A neutral S vacancy in a sheet of WS2 (36-atom cell) was studied in DFT-PBEsol, where its height difference Δz between the highest and lowest atoms equals 3.253 Å, its average outward displacement of the defect's nearest neighbors equals -0.021 Å and its maximum atomic displacement in the host lattice equals 0.092 Å. the orthorhombic PtSi (100) surface (Pnma) (film thickness 11.2 Å) was studied in PET-OMAD-S (machine-learned potential), where its E_surf equals 1.6 J m-2.